DFT results

glassy SnO$_2$, one He atom, at one cell's bottleneck, in a ring of 4 Sn and 4 O atoms, centred 1.56 Å from the nearest atom of the undisturbed glass, closest contacts He to O 1.96 Å and He to O 1.98 Å, at the transition state
functional: r²SCAN+rVV10
remark: a learned potential made the glass
Bader charge on He: -0.04 e
largest single-atom displacement of the glass network: 0.45 Å
E$_{strain}$ (glass): 0.48 eV

trimolybdenum silicide (Mo$_3$Si) (Pm$\bar{3}$n), diffusion of interstitial He, He surrounded by 3 Mo and 1 Si at the rate-determining saddle point for three-dimensional diffusion
functional: r²SCAN
Bader charge on He: -0.17 e
He Bader volume: 3.5 Å³